Simulation summary

[DFT-PBEsol] CsKMg2SbAs [Imm2]: B0 = 20 GPa
[MACE-MPA-0 (machine-learned potential)] BaRuV2O8 [P-3m1]: B0 = 65 GPa
[DFT-PBEsol] PtNi3Cu2Al4 [P3m1]: B0 = 150 GPa
[PET-MAD-S 1.6 (machine-learned potential)] Fr2Te3 [Cmc21]: B0 = 11 GPa